DFT results

Formula; Space group; System; Method; Remark; Lowest optical-branch frequency at the BZ center (negative for an imaginary mode) [cm-1]
CdHgS2; R3m; uniaxially strained by +1% along [11-20]; PET-MAD-S 1.6 (machine-learned potential); -; 25.90
NbP; I4_1md; uniaxially strained by -1.5% along [001]; GGA-PBEsol; -; 184.0
GaSb; I-4m2; -1.5% uniaxial strain along [110]; PET-MAD-S 1.6 (machine-learned potential); -; 74.99
Ru4CSi3; R3; -; PET-OMAD-S (machine-learned potential); -; 154.6
Cd2HgTe3; I-4m2; -2.4% (001) biaxial strain; WC; -; 25.29
MoCrS4; P-6m2; -; r²SCAN+rVV10; -; 32.90
KCdSb; P4/nmm; uniaxially strained by -0.75% along [110]; GGA-PBEsol; doubtful; 33.96
Zn2SeTe; P3m1; -; PET-OMat-S (machine-learned potential); -; 42.99
B6AsSb5; Cm; -; MACE-MPA-0 (machine-learned potential); -; 87.88
WS2; -; two-dimensional structure, under an in-plane biaxial strain of +1.5%; DFT-LDA; -; 296.1
TiTaMo2; P4/mmm; using the TiTaRu2 cell parameters; GGA-PBE; -; 134.7
Sn2NP; R-3m; -; PET-OMat-S (machine-learned potential); -; -99.09